First-principles data

Compound; Space group; Method; Remark; Formation energy [eV per atom]
tetragonal Sc₄Rh₅In; #123; DFT-r2SCAN; -; -1.00
monoclinic La₂Pt₈Cu₂Al₃Ga; #6; DFT-r2SCAN; -; -0.93
MnCo2Ni12; C2/m; MACE-MPA-0 (machine-learned potential); -; 0.00
trigonal Co₆Pd; #164; MACE-MPA-0 (machine-learned potential); -; 0.06
hexagonal LaCuGa; #189; optB86b-vdW; doubtful: it includes the strain energy of another functional's geometry; -0.45
K4Au4SeS7; Imm2; MACE-MPA-0 (machine-learned potential); -; -0.58
orthorhombic TiMn₂Ga₃; #65; MACE-MPA-0 (machine-learned potential); -; -0.28
PdAu4Ag3; I4/mmm; PET-OMat-S (machine-learned potential); -; -0.10